First-principles data

| formula | space group | method | remark | net magnetization [Bohr magnetons per atom] |
|---|---|---|---|---|
| LaHgBi | P4/nmm | optB86b-vdW | - | 0.00 |
| ScZrCu2As3 | P63mc | r2SCAN | - | 0.00 |
| Ga2CrSe4 | P-3m1 | r2SCAN+rVV10 | the magnetic order is undecided | 0.55 |
| AgPdF4 | C2/m | r2SCAN | - | 0.00 |